SbB3O6 [C2]
functional: r2SCAN
largest ω$_{LO}$ among the polar modes: 1530 1/cm

Zn$_2$NCl [Pna2$_1$]
functional: r2SCAN
remark: has imaginary modes
largest ω$_{LO}$ among the polar modes: 765 1/cm

Na$_3$K$_2$P$_3$O$_{10}$ [C2/c]
functional: r2SCAN
largest ω$_{LO}$ among the polar modes: 1240 1/cm

LiTiO(PO4) [Pnma]
functional: r2SCAN
largest ω$_{LO}$ among the polar modes: 1187 1/cm

TeSe$_5$ [C2]
functional: r2SCAN and r2SCAN+rVV10
largest ω$_{LO}$ among the polar modes: 231 1/cm

TlI$_3$ [Pnma]
functional: r2SCAN and r2SCAN+rVV10
largest ω$_{LO}$ among the polar modes: 163 1/cm

Si$_3$As$_4$ [P$\bar{4}$3m]
functional: r2SCAN
largest ω$_{LO}$ among the polar modes: 436 1/cm

ZrSnO3 [R-3]
functional: r2SCAN and r2SCAN+rVV10
largest ω$_{LO}$ among the polar modes: 677 1/cm

FeCuF$_6$ [R$\bar{3}$]
functional: r2SCAN+U and HSE06
largest ω$_{LO}$ among the polar modes: 655 1/cm

SmScO3 [Pnma]
functional: r2SCAN
largest ω$_{LO}$ among the polar modes: 676 1/cm

Rb2TiO3 [Cmce]
functional: r2SCAN
largest ω$_{LO}$ among the polar modes: 860 1/cm

Zn$_3$HgS$_4$ [P$\bar{4}$3m]
functional: r2SCAN
largest ω$_{LO}$ among the polar modes: 322 1/cm